Computed values

Calculations on CsRbK2Sr4Bi4 [I4mm] with HSE06 yield a formation energy of -0.79 eV/atom.
With LDA, we obtain for a (110)-oriented surface of CaYS2 [P4/mmm] (11.0 Å film) (remark: doubtful: it includes the strain energy of another functional's geometry) a surface energy of 0.72 J/m2.
Calculations on a (111)-oriented slab of Pd2Ni6N (about 8 Å thick (on the ordered crystal's own axes), with Co for the outermost Ni) with PBEsol yield a work function of 5.24 eV.
With r2SCAN, we obtain for a neutral S-on-Hf antisite in Hf2Zr2NbS10 [P-3m1] (45-atom cell) a density of states within about 0.4 eV of the Fermi level of 0.188 states/eV per atom.